Calculated properties

monoclinic zirconium dioxide, K interstitial defect by r²SCAN (remark: a lower state may be missing) -> number of unpaired electrons (q = +1) 0.0, number of unpaired electrons (q = 0) 1
ScAl7N8 in Cm, Hf on Al's site, an ordered alloy, on the 2a site with 4 N neighbours at a mean 1.91 Å by r²SCAN -> number of unpaired electrons (q = +1) 0.0, number of unpaired electrons (q = 0) 1
aluminum nitride (AlN), Pt interstitial defect by r²SCAN (remark: the spin is unsure; a lower state may be missing) -> number of unpaired electrons (q = +4) 0.0, number of unpaired electrons (q = +3) 1, number of unpaired electrons (q = +1) 1, number of unpaired electrons (q = 0) 0.0, number of unpaired electrons (q = -2) 0.0, Pt site-projected magnetic moment inside the PAW augmentation sphere, defect charge +3 0.48 Bohr magnetons
boron nitride (BN) in F-43m, Na interstitial defect by r²SCAN (remark: a lower state may be missing) -> number of unpaired electrons (q = +1) 0.0, number of unpaired electrons (q = 0) 1, Na site-projected magnetic moment inside the PAW augmentation sphere, defect charge 0 0.01 Bohr magnetons
zinc-blende ZnSe in F-43m, interstitial Fe by r²SCAN (remark: a lower state may be missing) -> number of unpaired electrons (q = +2) 4, number of unpaired electrons (q = +1) 3, number of unpaired electrons (q = 0) 2, Fe site-projected magnetic moment inside the PAW augmentation sphere, defect charge +2 3.32 Bohr magnetons, Fe site-projected magnetic moment inside the PAW augmentation sphere, defect charge +1 2.84 Bohr magnetons, Fe site-projected magnetic moment inside the PAW augmentation sphere, defect charge 0 2.23 Bohr magnetons
zinc-blende GeSi in F-43m, substitutional Zn on the Si site by r²SCAN -> number of unpaired electrons (q = 0) 0.0, number of unpaired electrons (q = -1) 1, number of unpaired electrons (q = -2) 0.0, Zn site-projected magnetic moment inside the PAW augmentation sphere, defect charge -1 0.06 Bohr magnetons
indium gallium zinc oxide (ZnInGaO₄) in R3m, Ag interstitial defect by r²SCAN (remark: the spin is unsure; a lower state may be missing) -> number of unpaired electrons (q = +3) 2, number of unpaired electrons (q = +2) 1, number of unpaired electrons (q = +1) 0.0, Ag site-projected magnetic moment inside the PAW augmentation sphere, defect charge +3 0.53 Bohr magnetons, Ag site-projected magnetic moment inside the PAW augmentation sphere, defect charge +2 0.33 Bohr magnetons
tetragonal PTO, substitutional As on the O site, at the 1b Wyckoff position with 1 Ti nearest neighbours, average distance 1.76 Å by r²SCAN (remark: the spin is unsure) -> number of unpaired electrons (q = +5) 0.0, number of unpaired electrons (q = +3) 0.0, number of unpaired electrons (q = +1) 2, number of unpaired electrons (q = 0) 1, number of unpaired electrons (q = -1) 0.0, As site-projected magnetic moment inside the PAW augmentation sphere, defect charge +1 0.61 Bohr magnetons